Calculations on Ba6GaZn2 [I4/mmm] with r2SCAN+rVV10 (remark: the magnetic order is undecided) yield a net spin moment of 0.02 μ_B/atom.
With DFT (PBEsol), we obtain for Hf5NiSb3 [P63/mcm] a net spin moment of 0.00 μ_B/atom.
Calculations on perovskite F3NaZn with r2SCAN+rVV10 yield a net spin moment of 0.00 μ_B/atom.
Calculations on Na2MgHfO4 [P2/m] with r2SCAN meta-GGA yield a net spin moment of 0.00 μ_B/atom.
Calculations on Cr2Ge3Ti3 [P63/mcm] with r2SCAN+rVV10 yield a net spin moment of 0.00 μ_B/atom.
Calculations on DyMg3 [Fm-3m] with r2SCAN meta-GGA (remark: 4f moments left out) yield a net spin moment of 0.00 μ_B/atom.
Calculations on Cu8O40SnTi15 [P1] with HSE06 hybrid DFT (remark: the magnetic order is undecided) yield a net spin moment of 0.00 μ_B/atom.
Calculations on Ca7NbSi2N9 [P21/m] with r2SCAN meta-GGA yield a net spin moment of 0.00 μ_B/atom.